First-principles data

crystal, system, theory, remark, result
gaseous V(SH)2, name: bis(sulfanyl)vanadium, CCSD(T)//ωB97X-D3(BJ), not checked against measurements, vertical ionization energy 8.76 eV; adiabatic IE 8.00 eV; VEA 1.55 eV; adiabatic EA 1.58 eV; vertical detachment energy of the anion 1.69 eV
gaseous TiF4(AsH3)⁻, "doublet, anion of: (arsine)tetrafluorotitanium", ωB97X-D3(BJ), -, Hirshfeld spin population on the arsine ligand 0.00